Computed values

DFT-r2SCAN predicts that ZrTiPd (space group P4/nmm) (slab: large) (remark: −2.98 eV and −3.00 eV on other faces) has an energy of fluorine adsorption with the regularized-restored SCAN (r²SCAN) functional of -2.36 eV. DFT-r2SCAN predicts that NaCaAsO4 (space group Cmcm, orthorhombic) has a formation energy of -2.28 eV per atom.